First-principles data

Task: estimate the r²SCAN result for interstitial F next to interstitial H in monoclinic HfO2 (P21/c) (charge 0, C1 symmetry, atom: the defect's H, with 1 O and 1 Hf as neighbours).
Answer: single-atom (Einstein) wavenumber (stiffest axis, with all other atoms held) 3498 cm-1, single-atom (Einstein) wavenumber (middle axis, with all other atoms held) 866 cm-1 and single-atom (Einstein) wavenumber (softest axis, with all other atoms held) 782 cm-1